Calculated properties

compound  space group  system  method  min ω_opt(Γ) (r2SCAN, < 0 if imaginary) [1/cm]  r2SCAN maximum zone-center phonon frequency without the nonanalytic correction [1/cm]  lowest r2SCAN vibrational frequency among modes that double the unit cell (negative for an imaginary mode) [1/cm]  r2SCAN most negative phonon frequency (0 if no imaginary modes) [1/cm]  max. phonon freq. (r2SCAN) [1/cm]  mode-averaged phonon frequency ω_avg from the r2SCAN meta-GGA [1/cm]
La3AlO  Pm-3m  -  r2SCAN, harmonic  90  351  46  0  372  158
TlCuS  P4/nmm  element: Cu  r2SCAN+rVV10, harmonic  34  274  19  0  274  112